DFT results

Cl₄Fr₂Ge [I4/mmm] | HSE06 | E_f: -1.5 eV atom⁻¹
BeLiSb [P6₃mc] | WC | E_f: -0.3 eV atom⁻¹